{"compound": "4H-carborundum", "system": "Cr interstitial defect (Cr_i)", "method": "r2SCAN", "remark": "a lower state may be missing", "local magnetic moment on the Cr atom in charge state +1, within its PAW sphere [μB]": 0.78}
{"compound": "m-hafnium dioxide", "system": "Mo at the Hf position (Mo_Hf), charge -2, spin 1, about C1 symmetry, nucleus: Hf with 7 O at 1.99 to 2.28 Å, 3.93 Å from the atom with the most spin", "method": "HSE06", "remark": "hardly checked against measurements for such a metal; this charge is never the stable one; the isotropic part lacks core polarization", "smallest-magnitude principal value of the ¹⁷⁷Hf hyperfine tensor [MHz]": 4.23, "intermediate-magnitude principal value of the ¹⁷⁷Hf hyperfine tensor [MHz]": 4.49, "largest-magnitude principal value of the ¹⁷⁷Hf hyperfine tensor [MHz]": 5.27}
{"compound": "isolated neutral He–Mn atom pair", "system": "pair energy minus the sum of the isolated-atom energies, lowest state found", "method": "scalar-relativistic Hartree-Fock", "remark": "not checked against measurements", "interaction potential at an internuclear distance of 1.2 Å [eV]": 7.060, "interaction potential at an internuclear distance of 1.3 Å [eV]": 4.976, "interaction potential at an internuclear distance of 1.4 Å [eV]": 3.618, "interaction potential at an internuclear distance of 1.5 Å [eV]": 2.717, "interaction potential at an internuclear distance of 1.6 Å [eV]": 2.103, "interaction potential at an internuclear distance of 1.8 Å [eV]": 1.350}
{"compound": "sapphire (aluminium oxide)", "system": "vacancy-assisted diffusion of substitutional Ga on Al sites, path: the lowest for long-range travel, charge -3", "method": "HSE06", "remark": "a rival form or path lies close; not checked against measurements", "migration volume (positive if pressure raises the barrier) [Å3]": 5.3, "slope of migration energy vs. tensile biaxial strain in the (001) plane [meV/%]": -28, "lower limit over orientations of the slope of hopping barrier versus tensile strain, uniaxial loading along [100] [meV/%]": -41, "maximum strain derivative of the migration barrier over orientations, uniaxial stress along [100] (tensile strain positive) [meV/%]": 42}
{"compound": "amorphous Si3N4 bearing 4.3 fluorine atoms and 4.3 NH groups per square nanometer", "system": "reaction MoCl5 → MoCl4* + Cl* (opening one of the surface's Si-N bonds), 1.16 nm² supercell", "method": "optB88-vdW//r2SCAN+rVV10", "remark": "not checked against measurements; its edge-sharing tetrahedra may be unusually reactive; one patch of a glass that a learned potential made; the slab has a lower form", "ΔE, separated reactants → adsorbed products [eV]": -0.93}
{"compound": "InGaZnO4", "space_group": "P2/m", "system": "Li on Zn's site next to Sn on Ga's site, with its cations ordered, in its lowest form at each charge", "method": "HSE06", "remark": "the supercell may bias an open shell's anisotropy; not checked against measurements", "lowest principal value of the elastic dipole tensor for q = +1, EF = E_VBM (positive = expansive) [eV]": 7.4, "elastic dipole P_mid (intermediate eigenvalue, positive for outward expansion of the crystal), charge +1, EF = VBM [eV]": 7.9, "maximum principal elastic dipole, charge +1, EF − E_VBM = 0 (positive for expansion) [eV]": 10.6}
{"compound": "MoO3 adsorbed on the Mo(111) surface", "method": "detailed balance with unit sticking on optB88-vdW//rev-vdW-DF2", "remark": "the same calculation in rev-vdW-DF2 missed its lab check on binding energies", "log10 k_des(200 °C) in s⁻¹": -63.8, "log10 k_des(300 °C) in s⁻¹": -49.5, "log10 k_des(400 °C) in s⁻¹": -39.5}
{"compound": "conversion of the ring species cyclo[C(CH2)CCHCHCH]* to cyclo[C(CH)CCHCHCH]* with release of H* onto Al/Sc-terminated Al3Sc(111)", "method": "RPBE//rev-vdW-DF2", "remark": "not checked against measurements", "ΔE_rxn (species adsorbed separately) [eV]": 0.12}
{"compound": "interstitial hydrogen in amorphous indium gallium zinc oxide (In:Ga:Zn = 1:1:2)", "method": "HSE06 (relaxed in HSE06)", "remark": "a learned potential made the glass; not checked against measurements; the RPA puts such levels lower in energy", "inter-sample SD of the (+1/-1) defect transition level from each charge state's minimum-energy site (non-hydride configurations excluded at q = -1) [eV]": 0.12}
{"compound": "Si(111), with one H on each top Si atom, then modified (added HCl: 1.7 per nm²)", "system": "recoil ejection of Cl from the surface, kick along the outward normal to the Cl atom, which has 1 Cl-Si bond to the surface and lies 0.26 Å below the highest atom, 1.15 nm² cell at 0 K", "method": "HSE06 on r2SCAN geometries", "remark": "the same calculation in r2SCAN missed its lab check on differences between elements' cohesive energies", "vertical dissociation energy for removing a neutral chlorine atom at fixed geometry [eV]": 4.16}
{"compound": "gallium(III) arsenide (GaAs)", "space_group": "F-43m", "system": "tensile loading in the [221] direction, uniaxial stress state", "method": "HSE06 on r2SCAN geometries", "remark": "the same calculation in r2SCAN missed its lab check", "ideal tensile strength estimated at the r2SCAN peak strain [GPa]": 13.3}
{"compound": "gas-phase reaction GeMe3(NEtMe) → GeMe3(NHMe) + C2H4", "method": "ωB97M-V//PBE0-D3(BJ)", "remark": "not checked against measurements", "ΔH_298K for the reaction [kJ mol⁻¹]": 77.6, "Gibbs free energy change of the reaction at 298 K and 1 bar [kJ mol⁻¹]": 26, "Gibbs free energy change of the reaction at 500 K and 1 bar [kJ mol⁻¹]": -9, "Gibbs free energy change of the reaction at 700 K and 1 bar [kJ mol⁻¹]": -44}
{"compound": "isolated neutral He–Re atom pair", "system": "pair energy minus the sum of the isolated-atom energies, lowest state found", "method": "scalar-relativistic PBE0", "remark": "not checked against measurements", "interaction potential at an internuclear distance of 0.1 Å [eV]": 9245.1, "interaction potential at an internuclear distance of 0.125 Å [eV]": 6318.4, "interaction potential at an internuclear distance of 0.15 Å [eV]": 4513.8, "interaction potential at an internuclear distance of 0.2 Å [eV]": 2500.8, "interaction potential at an internuclear distance of 0.25 Å [eV]": 1518.0, "interaction potential at an internuclear distance of 0.3 Å [eV]": 992.1}
{"compound": "unsupported (110) nanosheet comprising 3 cationic layers of orthorhombic Pbcn-ZrO2", "system": "indices in the a, b, c = 5.0, 5.6, 5.2 Å setting, adsorbate-free", "method": "HSE06 on r2SCAN+rVV10 geometries", "remark": "not checked against measurements; the Pbcn crystal isn't quite a minimum; it may have no barrier to the lower form; only metastable; the k-mesh can miss a band edge", "ionisation energy I (mean of top and bottom faces) [eV]": 7.03, "EA (average of both surfaces) [eV]": 1.71, "theoretical band-gap energy (counting any surface states) [eV]": 5.31}
{"compound": "magnesia (MgO)", "system": "Ge at the Mg position (Ge_Mg), charge +2, defect conc. 1E20 cm-3, w/o free-carrier scattering", "method": "PBEsol (partly with r2SCAN force constants) + T-matrix and Boltzmann transport", "remark": "the same calculation in r2SCAN missed its lab check on dopants that give free carriers; the defect's scattering is probably a little low", "lattice thermal conductivity κL at 300 K including only the force-constant perturbation of the defect [W/m·K]": 46.6}
{"compound": "amorphous SiO2 surface with an OH density of 4.1 nm⁻²", "system": "reaction [C2H3O2]* + HfCp(NMe2)3 → NMe2* + [C2H3O2]Hf(C5H5)(NMe2)2 (HfCp(NMe2)3 = (cyclopentadienyl)tris(dimethylamido)hafnium) at a full inhibitor layer of acetic acid (bound by AcOH + OH* → C2H3O2* + H2O; 3.4 per nm²), less one molecule per cell,, 1.45 nm² supercell", "method": "HSE06-D3(BJ)//r2SCAN+rVV10", "remark": "not checked against measurements; an unconfirmed saddle; one patch of a glass that a learned potential made; the slab has a lower form", "transition-state energy referenced to the reactants at infinite separation [eV]": 0.19, "activation barrier from the adsorbed state [eV]": 1.16}
{"compound": "amorphous Al2O3 film on a β-Ga2O3(-201) substrate", "system": "O atom (bonded to 2 Al at 1.94 to 2.06 Å and 2 Ga at 1.94 to 2.02 Å; 0.7 Å into the amorphous Al2O3 from the interface) in a stack", "method": "HSE06", "remark": "one small model of the interface; the glass has partly ordered", "O IAO charge (ground state) [e]": -0.79}
{"compound": "bond scission in SiClI3* yielding SiI3* + Cl* on Si-terminated TiSi(210) (axes chosen so that b < c < a)", "method": "optB88-vdW//rev-vdW-DF2", "remark": "not checked against measurements; an adsorbate has partly split", "ΔE_rxn (species adsorbed separately) [eV]": -0.67}
{"compound": "isolated neutral Cr–Zr atom pair", "system": "lowest-energy electronic solution found, head-on encounter, energy as ECM", "method": "scalar-relativistic r2SCAN", "remark": "not checked against measurements; r2SCAN's free Zr atom has a configuration that isn't the lowest in CCSD(T)", "r_min at 1 eV [angstrom]": 1.647, "r_min at 3 eV [angstrom]": 1.556, "r_min at 10 eV [angstrom]": 1.408, "r_min at 30 eV [angstrom]": 1.227, "r_min at 100 eV [angstrom]": 1.002}
{"compound": "B4C", "space_group": "Cm", "system": "interstitial P", "method": "HSE06", "remark": "this charge state isn't settled", "r_min(P–C), charge state q = +3 [angstrom]": 1.65, "r_min(P–C), charge state q = +2 [angstrom]": 1.82, "r_min(P–B), charge state q = 0 [angstrom]": 1.83, "r_min(P–B), charge state q = -1 [angstrom]": 1.82, "r_min(P–B), charge state q = -3 [angstrom]": 1.81}
{"compound": "amorphous multicomponent oxide with In, Ga and Zn cations in a mole ratio of 3:1:1", "system": "In atom (bonded to 6 O; 3.78 Å from the defect) at interstitial H (charge -1; as a hydroxyl; nearest metals Ga at 2.5 Å, In at 2.7 Å, In at 3.0 Å, In at 3.0 Å and In at 3.3 Å)", "method": "LAK on r2SCAN geometries", "remark": "such values missed their lab check, which had only other elements; a learned potential made the glass; it may ionize in a larger cell; metals trap two of the electrons, and in HSE06 such forms are almost never as stable as charge +1; includes a lasting rearrangement of the glass; the sign means little, as η is near 1", "¹¹⁵In nuclear quadrupole coupling constant (C_Q) [MHz]": 210}
{"compound": "SiF3N(CH3)2 dissociation into N(CH3)2 and SiF3 on the Si-terminated (011) surface of PtSi (lattice axes b < a < c)", "method": "harmonic transition-state theory on RPBE//rev-vdW-DF2", "base-10 logarithm of the per-site reverse rate constant in s⁻¹ at 300 °C and unit coverages": -4.1, "log10 of the reactive sticking coefficient at 300 °C": -13.1}
{"compound": "Al0.25Ga0.75N(0001) with an overlayer of Al2O3", "system": "Al atom (bonded to 4 O at 1.71 to 1.81 Å; 2.5 Å from the defect's centre; 4.2 Å into the amorphous Al2O3 from the interface at the N face (000-1) of Al0.25Ga0.75N) at an O vacancy (charge +1; spin moment 1 μB; 3.2 Å into the amorphous Al2O3 from the interface at the N face (000-1) of Al0.25Ga0.75N) in a stack", "method": "r2SCAN ΔSCF on HSE06 geometries", "remark": "atoms' shifts narrowly missed their lab check; one small model of the interface; the glass has partly ordered; the mean of any spin-split line; the frozen core made Al's shifts 12% off in test molecules; includes this model's interface dipole", "Al 2p binding energy shift referenced to the average in the interior of defect-free Al0.25Ga0.75N [eV]": 1.66}
{"compound": "the reaction NH2NH* → NHNH* + H* on Ru(0001) precovered with 11.8 O per nm²", "system": "1.02 nm² cell", "method": "harmonic transition-state theory on rev-vdW-DF2", "remark": "this method missed its lab check on clean surfaces' barriers", "lg(k_fwd/s⁻¹) at 200 °C": -2.1, "lg(k_fwd/s⁻¹) at 300 °C": 0.5, "lg(k_fwd/s⁻¹) at 400 °C": 2.4, "base-10 logarithm of the per-site reverse rate constant in s⁻¹ at 300 °C and unit coverages": 7.4}
{"compound": "amorphous HfO2/amorphous InGaZn4O7 heterostructure", "system": "added N atom (bonded to 1 Ga at 1.90 Å and 3 Zn at 1.92 to 2.04 Å; 1.5 Å into the amorphous InGaZn4O7 from the interface) at an O vacancy with 2 N in place of 2 O beside it (charge 0; 1.1 Å into the amorphous InGaZn4O7 from the interface) in a stack", "method": "HSE06", "remark": "one small model of the interface; includes a wider rearrangement of the stack", "N IAO charge (ground state) [e]": -1.52}
{"compound": "amorphous multicomponent oxide with In, Ga and Zn cations in a mole ratio of 2:1:1", "system": "Ga atom (bonded to 4 O at 1.82 to 1.87 Å), non-defective cell, melt-quench realization 5", "method": "LAK on r2SCAN geometries", "remark": "such values missed their lab check; a learned potential made the glass", "⁷¹Ga C_Q [MHz]": -6.3}
{"compound": "isolated neutral Y–Rh atom pair", "system": "lowest-energy state found, separate α and β spatial orbitals", "method": "scalar-relativistic r2SCAN", "remark": "spin-contaminated, so the true ground state's may differ", "number of unpaired electrons (nα − nβ) at r = 0.35 Å": 0.00, "number of unpaired electrons (nα − nβ) at r = 0.4 Å": 2, "number of unpaired electrons (nα − nβ) at r = 1.5 Å": 0.00, "number of unpaired electrons (nα − nβ) at r = 1.6 Å": 0.00}
{"compound": "oxidation by aqueous H2O2 of the Si–Si bond in silicon modeled as a Si(SiH3)2(OH)–SiH3 cluster", "system": "2 more waters included explicitly, 1 mol dm⁻³ etchant, oxidation proceeds stepwise", "method": "LC-ωPBE-D3(BJ)/SMD//B3LYP-D4", "remark": "this method missed its lab check", "free energy of activation ΔG_act (25 °C, max. rise from reactants or any prior minimum) [kJ mol⁻¹]": 126.9, "log₁₀(k_TST/s⁻¹) per bond (25 °C, [etchant] = 1 M)": -9.4}
{"compound": "NH3 adlayer on the Hf/N-terminated HfN(100) surface", "system": "surface cell area 1.03 nm²", "method": "rev-vdW-DF2", "remark": "the program warned about an electronic state", "work function for an areal density of 9.7 adsorbates per nm² [eV]": 2.68, "mean atoms-in-molecules (Bader) net charge per adsorbate at 9.7 per square nanometre [e]": -0.16}
{"compound": "lead zirconate titanate 50/50 (Pb2ZrTiO6)", "space_group": "R3m", "system": "Si at the O position (Si_O), at the 9b position surrounded by 1 Ti and 1 Zr atoms at 2.05 Å on average, optimal growth conditions for incorporation there, with Si and O chemical potentials of -4.39 and -2.49 eV referenced to the pure elements", "method": "r2SCAN with HSE06 band edges", "remark": "not checked against measurements", "formation energy in the +4 charge state with the Fermi level at the valence band maximum [eV]": -1.98, "formation energy in the +3 charge state with the Fermi level at the valence band maximum [eV]": 1.11, "formation energy in the +2 charge state with the Fermi level at the valence band maximum [eV]": 3.67, "formation energy in the +1 charge state with the Fermi level at the valence band maximum [eV]": 7.29, "formation energy in the 0 charge state with the Fermi level at the valence band maximum [eV]": 9.98, "formation energy in the -1 charge state with the Fermi level at the valence band maximum [eV]": 13.17}
{"compound": "a-Zr2Al2O7", "system": "one He atom, saddle point at the diffusion bottleneck in one simulation cell, ring of 1 Al + 3 Zr + 4 O, center 1.63 Å from the nearest unperturbed host atom, closest contact d(He–O) = 1.90 Å", "method": "r2SCAN+rVV10", "remark": "a learned potential made the glass", "rigid-host harmonic ω_max of the guest [1/cm]": 980, "2nd highest harmonic normal-mode frequency of the gas species with the glass network fixed [1/cm]": 440}
{"compound": "bare TiN(100)", "system": "reaction [C2H5O]* + MoO2Cl2 → Cl* + [C2H5O]MoO2Cl at a full inhibitor layer of ethanol (bound by EtOH → C2H5O* + ½ H2; 6.7 per nm²), 1.78 nm² cell", "method": "optB88-vdW//r2SCAN+rVV10", "remark": "not checked against measurements; its electronic state is in doubt; the adsorbed precursor is ionized, so this holds only at about one per cell", "activation barrier from the adsorbed state [eV]": 1.72}